First-principles data

Within GFN1-xTB (tight binding), In₇P₆Sb (No. 160) (applied [11̄00]–[112̄0] shear of +4.5%) is found to have a strain energy of 3.415 meV per atom and a σ_shear of 1.027 GPa.
Within optB86b-vdW, Ge₆SiC (No. 160) is found to have a density of electronic states g(E) within roughly 0.2 eV on either side of the Fermi level of 0.071 states/eV per atom.